Crystal & Case & Theory & Remark & Result \\
\hline
isolated Sr atom on substrate-free 1T-SnS2 single layer with a cross-layer S vacancy pair on nearest-neighbour top and bottom sites & - & rev-vdW-DF2 on r²SCAN+rVV10 geometries & the same calculation in r2SCAN+rVV10 missed its lab check; a lower state that displaces an atom of the sheet isn't counted & energy relative to an adatom on the pristine sheet (at its deepest site) -0.72 eV \\
the gas-phase reaction Ru(C2H5)Cp(CO)2 + Si(OH)(OSiH3)3 → Ru(OSi(OSiH3)3)Cp(CO)2 + C2H6 & second reactant: a molecular model of a lone silanol; surface modeled: silica & r²SCAN-D4//ωB97X-D3(BJ) & not checked against measurements; a lower saddle may exist & transition-state enthalpy at 298 K (relative to the separated reactants, singlet path, step 1 of 2) 116.4 kJ/mol \\
GaN, layered hexagonal, buckling suppressed by constraint, cation-site dopants Mg (8.33%) and Zr (8.33%) & +2% biaxial strain relative to the wurtzite phase's (0001) plane, one Ga40Mg4Zr4N48 SQS cell & r²SCAN+rVV10 & - & mean Bader charge of Ga 1.69 e; mean Bader charge of Mg 1.71 e; mean Bader charge of Zr 2.32 e; mean Bader charge of N -1.75 e \\
bare TiN(100) slab & one impact of a neutral 5 eV Cl atom, incident along the normal, aimed at a point 0.1 Å from the highest Ti atom, on a line that passes 0.10 Å from Ti 0.2 Å below the top and 0.10 Å from N 2.2 Å below the top, slab at 0 K & r²SCAN+rVV10 on r²SCAN geometries & not checked against measurements; one trajectory, not a mean & lasting energy change (of the relaxed slab holding the Cl and whatever left it, at rest, over the untouched slab and the free projectile) -4.15 eV \\
N at the Σ19 (116)[1-10] symmetric tilt grain boundary in bcc W & one impurity atom per 0.62 nm² & r²SCAN & this method missed its lab check & segregation energy from an interstitial site in bulk W (negative if bound) (most stable site) -2.78 eV \\
p(2×2)-O/Ir(111) (0.25 ML, fcc hollow) & C atom (in C7H9; bonded to 2 H and 2 C) of the adsorbed product of the step Ru(EtCp)2 → Ru(EtCp)* + EtCp*, adsorbed at a surface density of 0.98 × 10¹⁴ per cm² & PBEsol ΔSCF on r²SCAN+rVV10 geometries & not checked against measurements; the product may have lower forms & core-level C 1s binding-energy shift (relative to C bonded to 2 H and 2 C in gaseous Ru(EtCp)2, after adding the adsorbate-free surface's work function) -0.11 eV \\
the asymmetric 33.6° grain boundary (-2 -13 5)/(-3 -3 2) (Σ33) in fcc Al & - & r²SCAN & - & excess volume per area 0.49 Å \\
rutile GeO2 (P42/mnm) doped with F on 3.12% of the O sites (2.2×10²¹ cm⁻³) & neutral dopants arranged periodically, fixed undoped r2SCAN cell, without spin-orbit interaction & HSE06 on r²SCAN geometries & not checked against measurements & Fermi level above the conduction band edge (undoped host with as many electrons in jellium) 1.657 eV \\